formula, symmetry, case, method, atomic RMSD from ideal lattice sites [Å], "largest principal strain against the perfect crystal at equal volume, in any cell, uncertain by up to 2 points [%]"
cubic Al, "Fm-3m, No. 225", "random substitution of aluminum by ruthenium, concentration of 2.9 per 100 host sites", PBEsol, 0.07, 0.5
cubic Cu, "Fm-3m, No. 225", "random substitution of copper by zinc, concentration of 12.0 per 100 host sites", PBEsol, 0.02, 0.1